## ZrVO$_{4}$F (C2/m)
r²SCAN results
remark: without LO-TO splitting
highest phonon wavenumber at q = 0 (without LO–TO splitting): 968 cm⁻¹

## Mg$_{3}$ReH$_{7}$ (P6$_{3}$/mmc)
r²SCAN results
remark: has imaginary modes; without LO-TO splitting
highest phonon wavenumber at q = 0 (without LO–TO splitting): 1945 cm⁻¹